First-principles data

transition-state theory on rev-vdW-DF2//r²SCAN+rVV10 gives tetrakis(dimethylamido)hafnium adsorbed on a full inhibitor layer of CF3C2H4SH (bound by CF3C2H4SH + OH* → C3H4SF3* + H2O; 3.3 per nm²) on a-HfO₂ with a surface OH coverage of 6.7 per nm² (surface cell area 1.19 nm², p = 10 Pa) (remark: not checked against measurements; one patch of a glass that a learned potential made; with estimated vibrations) a log10 of the equilibrium fractional coverage by the intact molecule, ignoring reactions (250 °C) of -9.4. transition-state theory on ωB97M-V//r²SCAN+rVV10 predicts that bis(ethylcyclopentadienyl)ruthenium adsorbed on a full inhibitor layer of aniline (bound by aniline → C6H6N* + H*; 1.4 per nm²), less one molecule per cell, on dehydrated amorphous SiO₂ with 1.4 free OH groups per nm² and strained, exposed Si atoms (surface cell area 1.45 nm², p = 10 Pa) (remark: not checked against measurements; crowded by its periodic images; one patch of a glass that a learned potential made; the slab has a lower form; with estimated vibrations) has a log10 of the equilibrium fractional coverage by the intact molecule, ignoring reactions (250 °C) of -3.6. transition-state theory on optB88-vdW//r²SCAN+rVV10 gives HfCl4 adsorbed on a full inhibitor layer of (dimethylamino)trimethylsilane (bound by SiMe3(NMe2) → SiC5H14N* + ½ H2; 2.2 per nm²), less one molecule per cell, on bare Ru(10-10) (0.92 nm² cell, gas at 10 Pa) (remark: not checked against measurements; its electronic state is in doubt; r2SCAN+rVV10's magnetism here may be an artefact; with estimated vibrations) a log10 of the equilibrium fractional coverage by the intact molecule, ignoring reactions (250 °C) of 0.0. transition-state theory on rev-vdW-DF2//r²SCAN+rVV10 predicts that bis(acetylacetonato)dicarbonylruthenium adsorbed on a full inhibitor layer of butanethiol (bound by BuSH → C4H9S* + ½ H2; 6.1 per nm²) on bare Cu(111) (1.48 nm² cell, gas at 10 Pa) (remark: not checked against measurements; with estimated vibrations) has a log10 of the equilibrium fractional coverage by the intact molecule, ignoring reactions (250 °C) of -12.2. transition-state theory on r²SCAN+rVV10 predicts that tris(cyclopentadienyl)lanthanum adsorbed on a full inhibitor layer of butanethiol (bound by BuSH → C4H9S* + ½ H2; 5.6 per nm²), less one molecule per cell, on bare TiN(100) (1.78 nm² cell, gas at 10 Pa) (remark: not checked against measurements; the reference layer relaxed to a lower form; with estimated vibrations) has a log10 of the equilibrium fractional coverage by the intact molecule, ignoring reactions (250 °C) of -5.2. transition-state theory on r²SCAN+rVV10 gives bis(N,N'-diisopropylacetamidinato)cobalt adsorbed on NH₂/NH-terminated amorphous Si₃N₄ (4.3 NH₂/nm², 4.3 NH/nm²) (surface cell area 2.33 nm², p = 10 Pa) (remark: not checked against measurements; one patch of a glass that a learned potential made; the slab has a lower form) a log10 of the equilibrium fractional coverage by the intact molecule, ignoring reactions (250 °C) of -4.2. transition-state theory on optB88-vdW//r²SCAN+rVV10 predicts that HfCl4 adsorbed on a full inhibitor layer of butanethiol (bound by BuSH → C4H9S* + ½ H2; 6.1 per nm²), less one molecule per cell, on W (110), bare (surface cell area 1.48 nm², p = 10 Pa) (remark: not checked against measurements; the reference layer relaxed to a lower form; with estimated vibrations) has a log10 of the equilibrium fractional coverage by the intact molecule, ignoring reactions (250 °C) of -7.8. transition-state theory on optB88-vdW//r²SCAN+rVV10 predicts that H2 adsorbed on a full inhibitor layer of 2,2,6,6-tetramethyl-3,5-heptanedione (enol) (bound by Hthd + OH* → C11H19O2* + H2O; 1.8 per nm²) on amorphous Al2O3 with 7.2 OH per nm² (1.11 nm² cell, gas at 10 Pa) (remark: r2SCAN+rVV10 missed its lab check on layers' densities and losses; one patch of a glass that a learned potential made; the slab has a lower form) has a log10 of the equilibrium fractional coverage by the intact molecule, ignoring reactions (250 °C) of -7.9. transition-state theory on r²SCAN+rVV10 predicts that (2,4-dimethylpentadienyl)(ethylcyclopentadienyl)ruthenium adsorbed on amorphous MoO3 with 4.1 OH per nm² (a model of molybdenum's native oxide) (1.46 nm² cell, gas at 10 Pa) (remark: not checked against measurements; an electron probably moves on adsorption; its electronic state is in doubt; one patch of a glass that a learned potential made; the adsorbed molecule is an ion) has a log10 of the equilibrium fractional coverage by the intact molecule, ignoring reactions (250 °C) of 0.0. transition-state theory on ωB97M-V//r²SCAN+rVV10 gives tricarbonyl(2,3-dimethylbutadiene)ruthenium adsorbed on 2×1 reconstruction of Si(100) with one OH and one H coadsorbed on each dimer and OH at the same end of every dimer in a row (surface cell area 1.18 nm², p = 10 Pa) (remark: not checked against measurements) a log10 of the equilibrium fractional coverage by the intact molecule, ignoring reactions (250 °C) of -8.0. transition-state theory on optB88-vdW//r²SCAN+rVV10 predicts that Mo(CO)6 adsorbed on a full inhibitor layer of octylphosphonic acid (bound by OctPO3H2 → PC8H18O3* + ½ H2; 5.9 per nm²), less one molecule per cell, on Mo (110), bare (surface cell area 1.54 nm², p = 10 Pa) (remark: not checked against measurements; the reference layer relaxed to a lower form; with estimated vibrations) has a log10 of the equilibrium fractional coverage by the intact molecule, ignoring reactions (250 °C) of -5.9. transition-state theory on optB88-vdW//r²SCAN+rVV10 predicts that H2O adsorbed on a full inhibitor layer of acetic acid (bound by AcOH → C2H3O2* + ½ H2; 7.2 per nm²) on Pt (111), bare (surface cell area 1.67 nm², p = 10 Pa) (remark: r2SCAN+rVV10 missed its lab check on layers' densities and losses; includes a rearrangement of the surface) has a log10 of the equilibrium fractional coverage by the intact molecule, ignoring reactions (250 °C) of -6.8.